Simulation summary

AlMe3 adsorbed on bare bixbyite In2O3(111), coverage 0.56 per nm², intact by rev-vdW-DF2//r2SCAN+rVV10 (remark: not checked against measurements; counts from the monomer, though the vapour can be largely dimers; at best metastable, as a reacted form is lower in r2SCAN+rVV10) → adsorption energy, defined as E(adsorbate/surface) − E(surface) − E(free adsorbate) -2.03 eV
C in Fd-3m, #227, under [100] uniaxial compressive stress by r2SCAN meta-GGA → transverse strain along [010] at 24% compressive strain 7.3 %, transverse strain along [010] at 26% compressive strain 8.6 %, transverse strain along [010] at 28% compressive strain 10.0 %, transverse strain along [010] at 30% compressive strain 11.5 %
beta-Si3N4 in P63/m, C on Si's site next to Mg on Si's site, charge -1, C1 symmetry, local vibrational mode: the 3rd highest of 3 found about its light atoms, mostly of atoms other than the defect's C, in a phonon gap by r2SCAN meta-GGA (remark: its lab check passed, but had no case like this; further local modes may be missing; may lie within the host's longitudinal optical band) → harmonic frequency ω 778 cm^-1, harmonic frequency with ¹³C substituted for ¹²C at the defect C atom 777 cm^-1
free-standing (011) slab of polar orthorhombic (Pca21) HfO2 with 8 cation layers, polar axis ∥ c, 3 O removed and 3 NH put in instead at each surface of a 37 Å² cell by r2SCAN+rVV10 (remark: not checked against measurements) → polar displacement at the film centre normalised to bulk, projected on the bulk polarisation direction 41 %, in-plane polar displacement of cations relative to anions at the film centre (magnitude) 0.123 angstrom, out-of-plane cation displacement relative to the anions at the slab centre (towards the positive face) 0.046 angstrom
a-SiO2 (4.1 OH/nm²), reaction C5H13O2Si* + H* → C3H8 + C2H6O2Si* at a full inhibitor layer of trimethoxy(propyl)silane (bound by Si(nPr)(OMe)3 + H* → SiC5H13O2* + CH4O; 2.8 per nm²), in-plane cell area 1.45 nm² by optB88-vdW//r2SCAN+rVV10 (remark: r2SCAN+rVV10 missed its lab check on layers' densities and losses; a higher saddle may lie on the way; one patch of a glass that a learned potential made; the slab has a lower form) → energy barrier 2.65 eV
BCl3 + clean bixbyite Y2O3(111) system, coverage 0.52 per nm², reacted: split into BCl2 (on O) and Cl (on Y), 1 B-Cl bond opened by ωB97M-V//r2SCAN+rVV10 (remark: not checked against measurements; other products may be lower) → reactive adsorption energy from the gas (negative if exothermic) -4.50 eV
a-InGaZnO4 at a low density of 4.75 g/cm³, O atom (neighbours Ga at 1.86 Å (which has 4 O), In at 2.15 Å (5 O), In at 2.30 Å (5 O), In at 2.30 Å (4 O); 3.57 Å from the defect) at an O vacancy holding one H (charge 0; as H on metal; the missing O was bonded to 1 In, 1 Ga and 1 Zn; nearest metals Zn at 1.7 Å, Ga at 1.9 Å, In at 2.8 Å, Ga at 3.2 Å and Zn at 3.7 Å) by LAK on r2SCAN geometries (remark: not checked against measurements; a learned potential made the glass; it may ionize in a larger cell; this form is never the stable one in HSE06) → contact hyperfine parameter for O-17 -74.9 MHz, smallest-magnitude principal component of the oxygen-17 hyperfine interaction -67.8 MHz, ¹⁷O hyperfine coupling Ayy (intermediate-magnitude principal value) -68.1 MHz, principal ¹⁷O hyperfine coupling constant of largest magnitude -88.8 MHz
indium zinc oxide (amorphous, 5 In per 1 Zn), In atom (bonded to 5 O at 2.07 to 2.30 Å), pristine, quenched model 2 by r2SCAN with semicore states (remark: such values missed their lab check, which had only other elements; a learned potential made the glass) → ¹¹⁵In nuclear quadrupole coupling constant (C_Q) -237 MHz
decomposition of chemisorbed or physisorbed TiI4 to surface-bound TiI3 and I on Si/Ti-terminated Ti5Si3(0001) by r2SCAN+rVV10//rev-vdW-DF2 (remark: the same calculation in rev-vdW-DF2 missed its lab check; run without spin, with rev-vdW-DF2's change with spin added; the program warned about an electronic state; the barrier may be far too high, as the path may not begin at the reactant's lowest pose; it probably has a faster way to split) → activation energy from the adsorbed reactant 0.79 eV, ETS − E(gas-phase reactant) -2.96 eV
vacancy-compensated Ba-doped ZrO2 in the antipolar Pbca structure, 3.12% Ba on cation sites, 1.56% V_O on O sites, in-plane lattice fixed to the polar phase's (111) plane at +2% biaxial strain, most stable orientation of this phase, one Zr31BaO63 special quasirandom structure by r2SCAN+rVV10 → volume per cation site 34.98 Å^3, σin-plane, mean (+ tensile, − compressive) 7.2 GPa
Ru(0001), with a full layer of H in fcc hollows, F atom (in HF, which has no bond to the surface; bonded to H; donating an H bond to F) of reacted F2 (split into HF (with H from the slab, with no bond to the surface) and F (on Ru)), coverage 0.99 per nm² by r2SCAN ΔSCF on r2SCAN+rVV10 geometries (remark: its lab check passed, but had no case like this; other products may be lower) → binding energy of the F 1s photoemission line (zero at the Fermi level, calibrated using one measured line) 685.40 eV
a-Al2O3 (7.2 OH/nm²), reaction O-H* + MoO2Cl2 → O-MoO2Cl* + HCl at a full inhibitor layer of benzenethiol (bound by PhSH + OH* → C6H5S* + H2O; 2.7 per nm²), less one molecule per cell,, in-plane cell area 1.11 nm², pressure of the gas 10 Pa by transition-state theory on ωB97M-V//r2SCAN+rVV10 (remark: not checked against measurements; one patch of a glass that a learned potential made; the slab has a lower form; with estimated vibrations) → log10 k_fwd (k_fwd in s⁻¹, adsorbed reactant) at 400 °C 3.1
Lu–Au pair (neutral atoms, isolated), lowest state found, head-on (180° c.m. scattering), c.m. energies by scalar-relativistic MP2 (remark: not checked against measurements) → apsis of the collision at 1 eV 1.897 angstrom, apsis of the collision at 3 eV 1.830 angstrom, apsis of the collision at 10 eV 1.679 angstrom, apsis of the collision at 30 eV 1.478 angstrom, apsis of the collision at 100 eV 1.221 angstrom, apsis of the collision at 300 eV 0.992 angstrom
Cl at the Mo(110)/N-terminated wurtzite AlN(000-1) coincidence interface, solute at the most open of the Mo sites, 0.84 nm² of interface per solute, matching 6:5 surface unit cells, rotated 19.5°, AlN at 1.4% and -0.6% strain by r2SCAN meta-GGA (remark: not checked against measurements; an idealized interface, with no sites tried inside the AlN) → segregation energy ΔE_seg from a bulk Mo substitutional site (negative if bound) 0.05 eV
(2×1)-reconstructed Si(100) surface with one Si–OH and one Si–H per dimer, all Si–OH on the same side of the row, surface O atom (bonded to Si, and to Hf of the adsorbate; level with the adsorbate-free surface's top heavy atom; one of 2 alike) beside the adsorbed product of the step O-H* + O-HfCl3* → (O)2HfCl2* + HCl (earlier: HfCl4 binds at O-H and loses Cl as HCl), adsorbed at a surface density of 0.85 × 10¹⁴ per cm² by HSE06 ΔSCF on r2SCAN+rVV10 geometries (remark: its lab check passed, but had no case like this; the product may have lower forms) → binding energy Eb of the oxygen 1s level with respect to the vacuum level of the surface without adsorbates (calibrated to one measured line) 535.67 eV
the reaction Cu(P(CH3)3)(Cp)* → Cu(Cp)* + P(CH3)3* on Al-terminated θ-CuAl2(001) by r2SCAN+rVV10//rev-vdW-DF2 (remark: the same calculation in rev-vdW-DF2 missed its lab check) → activation energy from the adsorbed reactant 0.39 eV, ETS − E(gas-phase reactant) -1.39 eV
wurtzite ZnO with uncompensated vacancies on 6.25% of the O sites, stress-free, Zn48O45 cell by r2SCAN+rVV10 (remark: not checked against measurements) → longitudinal bulk acoustic wave velocity along the c axis, open circuit 6.10 km/s
NiSi(010) (clean surface, Pnma indexing, b = shortest axis), surface Ni atom (bonded to 4 Si, and to I of the adsorbate; 0.1 Å above the adsorbate-free surface's top heavy atom) beside reacted SiH2I2 (split into SiH2 (on Ni and Si), I (on Ni) and I (on Si)), adsorbed at a surface density of 0.89 × 10¹⁴ per cm² by RPBE ΔSCF on r2SCAN+rVV10 geometries (remark: its lab check passed, but had no case like this; the thin slab distorts; the surface is metastable, as it has a lower form; its calibration, in a metal, may not carry over; other products may be lower) → binding energy of the Ni 2p3/2 photoemission line (zero at the Fermi level, calibrated using one measured line) 852.87 eV
indium gallium oxide (amorphous, 1 In per 5 Ga), O atom (bonded to 3 Ga at 1.85 to 1.96 Å) (the lower in coupling of 2 such), pristine, quenched model 1 by r2SCAN with semicore states (remark: such values missed their lab check; a learned potential made the glass) → nuclear quadrupole coupling constant C_Q of ¹⁷O 4.81 MHz
amorphous SiO2 with one OH group per six Si atoms (Si36O75H6 model), reaction Si-OH + NH3 → Si-NH2 + H2O of one molecule with one Si-OH bond, search over bonds of this kind, lowest result by r2SCAN on r2SCAN+rVV10 geometries (remark: the same calculation in r2SCAN+rVV10 missed its lab check on reaction energies; the glass is a bond-switching model) → ΔE_rxn (vs. free molecule + empty glass, by-product removed to the gas phase, negative = favourable) 0.46 eV
an interstitial O2 molecule in amorphous In-Ga-Zn oxide (In:Ga:Zn = 3:2:1), mean over sites beside voids by HISS (remark: a learned potential made the glass; not checked against measurements, and a related check on crystals missed) → correlation energy U 0.33 eV
amorphous TiO2 with 4.1 OH per nm², reaction MoCl5 → MoCl4* + Cl* (with one of the surface's O pulled off it and onto the Mo), 1.46 nm² cell, gas at 10 Pa by transition-state theory on r2SCAN+rVV10 (remark: this method missed its lab check on sticking probabilities; a higher saddle may lie on the way; includes a surface proton's move; one patch of a glass that a learned potential made; other bonds change too) → Arrhenius activation energy of the reaction from the adsorbed state at 250 °C 0.11 eV, log10(A / s⁻¹) for the reaction from the adsorbed state at 250 °C 12.7, log10 k_fwd (k_fwd in s⁻¹, adsorbed reactant) at 250 °C 11.6, base-10 logarithm of the per-site forward rate in s⁻¹ at 250 °C, assuming no reverse reaction 4.1
a-HfO2/a-In2O3 stack, O atom (bonded to 2 In at 2.19 to 2.22 Å and 2 Hf at 2.28 to 2.35 Å; 0.3 Å into the amorphous In2O3 from the interface) in a stack by HSE06 ΔSCF (remark: atoms' shifts narrowly missed their lab check; one small model of the interface) → O 1s CLS vs. mean BE inside a-In2O3 0.32 eV
the reaction SiH3OCH(CH2N(CH3)2)(CH3)* → dmap* + SiH3* on Si-terminated NiSi2(111), dmap: 1-dimethylamino-2-propoxide by rev-vdW-DF2 (remark: not checked against measurements) → reaction energy with each species adsorbed separately -0.95 eV
perovskite SrTiO3 with 2 La for Sr and 2 Ga for Ti in 8 formula units, one quasi-random cell, stress-free, space group Amm2 by r2SCAN+rVV10 (remark: not checked against measurements; its symmetry isn't settled) → avg. bond distance for Ga 1.971 angstrom, smallest nearest-neighbor distance around Ga 1.940 angstrom, Ga effective coordination number 6, largest deviation of Ga from its ideal lattice site 0.02 angstrom, largest deviation of O from its ideal lattice site 0.35 angstrom
Cu3Au in Pm-3m, #221, slip by 1/2[1-10] on (111), glide-plane interlayer distance 2.12 Å, biaxially stretched by 2% parallel to the slip plane by RPBE on r2SCAN geometries (remark: not checked against measurements) → γ_usf, relaxed parallel as well as perpendicular to the slip plane 252 mJ/m²
an isolated pair of neutral Br and In atoms, lowest electronic state found, head-on collision, by centre-of-mass energy by scalar-relativistic ωB97M-V (remark: not checked against measurements) → apsis of the collision at 1 eV 1.885 angstrom, apsis of the collision at 3 eV 1.814 angstrom, apsis of the collision at 10 eV 1.654 angstrom, apsis of the collision at 30 eV 1.433 angstrom, apsis of the collision at 100 eV 1.152 angstrom, apsis of the collision at 300 eV 0.912 angstrom
amorphous 1:3:6 indium-gallium-zinc oxide, O atom (bonded to 2 Ga and 2 Zn; 3.00 Å from the defect) at an O vacancy (charge 0; the missing O was bonded to 1 In, 2 Ga and 1 Zn; nearest metals Ga at 1.6 Å, Ga at 1.7 Å, Zn at 1.8 Å, In at 2.8 Å and Ga at 3.2 Å) by r2SCAN meta-GGA (remark: not checked against measurements; a learned potential made the glass; with the core hole its sign may differ) → initial-state contribution to the O 1s binding energy shift from the average over O atoms in the defect-free film 0.33 eV, ΔEB(O 1s, initial state) with respect to the same site in the defect-free cell 0.02 eV
reaction HMe-amd* → Me-amd* + H* on Ir(111), HMe-amd: N,N'-dimethylacetamidine, Me-amd: N,N'-dimethylacetamidinate by harmonic transition-state theory on optB88-vdW//rev-vdW-DF2 (remark: the same calculation in rev-vdW-DF2 missed its lab check on barriers) → log10(k1/s⁻¹), forward step, T = 200 °C 9.2, log10(k1/s⁻¹), forward step, T = 300 °C 10.1, log10(k1/s⁻¹), forward step, T = 400 °C 10.7, log10 of the reverse reaction rate per site in s⁻¹ at unit coverages and 300 °C 5.6, log10 of the reactive sticking probability at 300 °C 0.0
beta-Ga2O3, (N_O + V_O) complex, C1-symmetry pair on oxygen sites with coordination numbers 4 and 3, Q = -1 e by HSE06 at r2SCAN's lattice → shortest N–Ga bond length at the defect 1.857 angstrom
amorphous 2:2:1 indium-gallium-zinc oxide, O atom (bonded to 2 In, 1 Ga and 1 Zn at 1.92 to 2.27 Å), pristine, quenched model 7 by LAK on r2SCAN geometries (remark: such values missed their lab check; a learned potential made the glass) → nuclear quadrupole coupling constant C_Q of ¹⁷O 1.88 MHz
dissociation of Ir(CH3C(CH2)CH3)F5* into IrF5* and CH3C(CH2)CH3* on Al/Ir-terminated IrAl(110) by harmonic transition-state theory on rev-vdW-DF2 (remark: this method missed its lab check on barriers; the path may rise further; only an estimate, as no saddle converged) → log10(k1/s⁻¹), forward step, T = 200 °C 10.1, log10(k1/s⁻¹), forward step, T = 300 °C 10.5, log10(k1/s⁻¹), forward step, T = 400 °C 10.7, log10 of the reverse reaction rate per site in s⁻¹ at unit coverages and 300 °C 3.2